First-principles data

| Compound | Space group | System | Theory | Result |
|---|---|---|---|---|
| beta-F2Sn | P2_12_12_1 | positive charge carriers (holes) | HSE06 with spin–orbit coupling | Seebeck coefficient at 900 K (doping 1e+18 per cm³) 676 μV/K; Seebeck coefficient at 900 K (doping 1e+19 per cm³) 478 μV/K; Seebeck coefficient at 900 K (doping 1e+20 per cm³) 284 μV/K; Seebeck coefficient at 900 K (doping 1e+21 per cm³) 115 μV/K |
| As2CaRu2 | I4/mmm | - | HSE06 with spin–orbit coupling | undoped Seebeck coefficient (a, 300 K) -1 μV/K; undoped Seebeck coefficient (a, 600 K) -2 μV/K; undoped Seebeck coefficient (a, 900 K) -3 μV/K; undoped Seebeck coefficient (c, 300 K) -1 μV/K; undoped Seebeck coefficient (c, 600 K) -2 μV/K; undoped Seebeck coefficient (c, 900 K) -2 μV/K |